{"formula": "rhombohedral SbScSe₂Te", "sg": "R3m, #160", "case": "atomically thin sheet, 1 layer", "xc": "PET-OMat-S+D3(BJ) (machine-learned potential)", "formation energy [eV/atom]": -0.73}